Calculated properties

With optB86b-vdW, we obtain for WGeSi (space group I4mm) a DOS within ~0.2 eV of E_F of 0.149 states/eV per atom.

Calculations on the (110) face of TiCo2Al (space group P4/mmm) (8.3 Å thick film) with PBEsol yield a surface energy σ of 2.00 J/m2.

Calculations on the (100) face of Ta2O5 (space group Cmmm) (9.7 Å thick film) with PW91 (remark: doubtful: it includes the strain energy of another functional's geometry) yield a surface energy σ of 0.77 J/m2.

Calculations on tungsten on a lattice site in Mo (space group Im-3m) (site fraction 1/32) with LAK (remark: doubtful: it includes the strain energy of another functional's geometry) yield a ΔE_sub of 0.01 eV.

Calculations on the (100) face of Ga3P2As (space group Imm2) (3.9 Å thick film) with PBEsol+D3 yield a conduction band minimum below the vacuum level of 3.64 eV.

With PBE, we obtain for iron replacing platinum in L10 PtPd (space group P4/mmm) (doped with 6.25% iron and biaxially strained by -0.75% in the (001) plane) (remark: doubtful) a DOS within ~0.4 eV of E_F of 1.451 states/eV per atom and a spin polarisation near the Fermi level of -4.99 %.

With LDA, we obtain for In substituting for Sb (site 1 of 2) in GeBi2Sb2Te7 (space group P3m1) (1 in 6) (remark: doubtful: it includes the strain energy of another functional's geometry) a ΔE_sub of -0.20 eV.

Calculations on Au substituting for Ni in CoNiAl2 (space group P4/mmm) (12.5% Au) with PBE yield a DOS within ~0.4 eV of E_F of 0.462 states/eV per atom, a spin polarisation near the Fermi level of 7.67 %, a total spin magnetic moment of the cell of 4.971 μB and a largest on-site spin moment of 0.636 μB.

With PBE+D3, we obtain for a neutral indium-site vacancy (next to 3 As and 1 Sb) in In4PAs2Sb (space group Pm) (32-atom supercell, referenced to the pure elements) (remark: doubtful: it includes the strain energy of another functional's geometry) a formation energy of 1.51 eV.

With revPBE, we obtain for TaNbO5 (space group P2/m) a theoretical energy gap of 2.53 eV.

With HSE06@PBE, we obtain for Bi3SbTe6 (space group Pm) a theoretical energy gap of 0.46 eV.

With PET-OMat-S (machine-learned potential), we obtain for the (010) face of brannerite CdV2O6 (7.1 Å thick film) a surface energy σ of 0.59 J/m2.